First-principles data

Q: What does anisotropic Eliashberg theory in r2SCAN give for Hf4ZrC4 in C2/m?
A: The superconducting transition temperature from anisotropic Eliashberg theory with the r2SCAN functional is 0.0 K.